DFT results

In3GaSe4 (space group Pm-3m) | DFT-r2SCAN (remark: doubtful) | elastic Debye temperature: 220.3 K
Sc$_3$As$_2$S (space group C2/c) | PET-OMat-S (machine-learned potential) | elastic Debye temperature: 432.4 K
VCrRuGa (space group F$\bar{4}$3m) | DFT-PBEsol (remark: doubtful) | elastic Debye temperature: 461.8 K
Hf2NiSi2 (space group P4/mbm) | DFT-PBEsol | elastic Debye temperature: 414.2 K
Y$_2$BiTe (space group R$\bar{3}$m) | DFT-PBEsol | elastic Debye temperature: 229.8 K
TaRhZn$_2$ (space group Cmm2) | DFT-PBEsol | elastic Debye temperature: 328.3 K
In3GaNAs3 (space group Cm) | PET-OMat-S (machine-learned potential) | elastic Debye temperature: 259.0 K
Cu5Pt3Ni6 (space group Cm) | PET-OMat-S (machine-learned potential) | elastic Debye temperature: 342.4 K
Ag$_2$FeSnS$_4$ (space group Pmn2$_1$) | PET-OMat-S (machine-learned potential) (remark: not the ground state) | elastic Debye temperature: 215.6 K
MnBeTe$_2$ (space group Cm) | MACE-MPA-0 (machine-learned potential) (remark: not the ground state) | elastic Debye temperature: 237.8 K
ordered ZnS$_{0.75}$Te$_{0.25}$ (space group I$\bar{4}$2m) | DFT-PBEsol | elastic Debye temperature: 308.3 K
CdHg$_6$SeTe$_2$S$_4$ (space group Cm) | DFT-r2SCAN | elastic Debye temperature: 146.5 K
NaLi$_2$TeF (space group P4/mmm) | WC | elastic Debye temperature: 366.0 K
Mg$_2$CuAs$_2$O$_8$ (space group P$\bar{1}$) | DFT-PBEsol | elastic Debye temperature: 437.6 K
YAu$_6$Al (space group C2/m) | DFT-r2SCAN | elastic Debye temperature: 159.4 K
Ta$_9$Mo (space group C2/m) | MACE-MPA-0 (machine-learned potential) | elastic Debye temperature: 206.1 K
Ag$_3$PtAu$_4$Al$_8$ (space group P1) | PET-OMat-S (machine-learned potential) | elastic Debye temperature: 222.8 K
monoclinic PbN3Br (space group No. 11) | DFT-PBEsol | elastic Debye temperature: 227.0 K
Mo$_3$Co (space group Pm$\bar{3}$n) | DFT-PBEsol | elastic Debye temperature: 471.4 K
HfZr$_2$N$_3$ (space group P2$_1$/m) | DFT-PBEsol | elastic Debye temperature: 595.6 K
SrCuBiSe$_3$ (space group P2$_1$/m) | DFT-PBEsol | elastic Debye temperature: 214.4 K
LaWB$_4$ (space group Cmmm) | PET-OMat-S (machine-learned potential) | elastic Debye temperature: 636.5 K
BaAgSbSe$_3$ (space group P2$_1$/m) | DFT-PBEsol | elastic Debye temperature: 203.2 K
Rh$_2$AgSi (space group P4/mmm) | DFT-PBEsol | elastic Debye temperature: 383.4 K
YCu$_2$Si$_2$ (space group Fmmm) | DFT-PBEsol | elastic Debye temperature: 488.1 K
ordered In$_{0.8}$Al$_{0.2}$N (space group Cm) | PET-MAD-S 1.6 (machine-learned potential) | elastic Debye temperature: 439.6 K
Ga$_2$AlPAs$_2$ (space group Imm2) | PET-OMat-S (machine-learned potential) | elastic Debye temperature: 364.3 K
Zn$_5$S$_2$SeTe$_2$ (space group I$\bar{4}$m2) | DFT-PBEsol | elastic Debye temperature: 270.9 K
PtNi$_2$Ga (space group I$\bar{4}$m2) | DFT-PBEsol | elastic Debye temperature: 333.0 K
YScVAsO$_8$ (space group I$\bar{4}$m2) | PET-OMat-S+D3(BJ) (machine-learned potential) | elastic Debye temperature: 503.7 K
Ca$_5$Bi$_2$O$_2$ (space group P4/mmm) | DFT-PBEsol | elastic Debye temperature: 298.9 K
B$_4$NP$_2$As (space group Cm) | DFT-PBEsol | elastic Debye temperature: 830.5 K